Formula; Symmetry; Theory; Remark; Formation energy from the elements [eV/atom]
Au4CuGa; #65; vdW-DF-C09; doubtful: it includes the strain energy of another functional's geometry; -0.09